Simulation summary

We ran DD-PBE0 on HSE06 geometries on Au on a lattice site (Au_C) in cubic diamond (C) (charge +2, spin 1/2, about C3v symmetry, nucleus: C with 4 C at 1.50 to 1.56 Å and 1 Au at 2.54 Å, 1.5 Å from the atom with the most spin, mean of 3 alike) and found that its ¹³C isotropic hyperfine parameter a_iso is -17.2 MHz, its dipolar part of the ¹³C hyperfine interaction, (A∥ − A_iso)/2 is 1.68 MHz and its Voronoi spin population of the atom is 0.004 electrons.

We ran HSE06 on Ru on Si's site in 4H-SiC in P63mc (4H polytype, charge -1, spin 1/2, on the hexagonal site of Si, about Cs symmetry, nucleus: C with 3 Si at 1.85 to 1.87 Å and 1 Ru at 2.00 Å, 2.0 Å from the atom with the most spin, mean of 2 alike) and found that its ¹³C isotropic hyperfine parameter a_iso is -9.03 MHz, its dipolar part of the ¹³C hyperfine interaction, (A∥ − A_iso)/2 is 3.18 MHz, its Voronoi spin population of the atom is 0.034 electrons, its s-orbital spin population in the atom's PAW sphere is -0.001 electrons and its spin-up minus spin-down p occupation in the atom's PAW sphere is 0.005 electrons.